DFT results

With r2SCAN, we obtain for the (101̄0) surface plane of D019 trititanium aluminide an E_surf of 2.21 J m-2.

With r2SCAN, we obtain for the (0001) surface plane of Fe₂Co₃Ga (P3̄m1) an E_surf of 2.63 J m-2.

Calculations on the (111) surface of SiO2 (C2/m) with r2SCAN yield an E_surf of 1.08 J m-2. As measured, SiO2 (amorphous) has a mean surface energy of 0.26 J/m² (siloxane (Si-O-Si) surface).

Calculations on the (101̄0) surface plane of ScAlCO (P6₃mc) with r2SCAN (remark: may be polar) yield an E_surf of 2.95 J m-2.

With r2SCAN+rVV10, we obtain for the (010) surface plane of NaCuS₂ (P2₁/c) an E_surf of 0.51 J m-2.

With r2SCAN, we obtain for the (101) surface plane of HfMoSi (Pnma) an E_surf of 2.51 J m-2.

Calculations on the (112) surface of HfMnGe (Pnma) with r2SCAN yield an E_surf of 1.78 J m-2.

With r2SCAN, we obtain for the (010) surface of Ti2NbC3 (Pnma) an E_surf of 1.65 J m-2.

Calculations on the (0001) surface plane of Zr₅Ga₂C₃ (R3̄m) with r2SCAN yield an E_surf of 2.00 J m-2.

Calculations on the (102) surface plane of Bi₄MnFe₃O₁₂ (P1) with r2SCAN yield an E_surf of 0.76 J m-2.

Calculations on the (205̄) surface plane of SbAs₃Te₆ (P2₁/m) with r2SCAN+rVV10 yield an E_surf of 0.21 J m-2.

Calculations on the (311) surface of SrRh2 (Fd-3m) with r2SCAN yield an E_surf of 1.30 J m-2.